Simulation summary

r²SCAN run on Ti₃CNS (P3̄m1) finished: nearest neighbours (Ti–C) = 2.10 Å, nearest neighbours (Ti–N) = 2.13 Å, nearest neighbours (Ti–S) = 2.47 Å
r2SCAN+rVV10 run on Cs2BaInBr5 (Cmc21) finished: formation energy = -1.87 eV/atom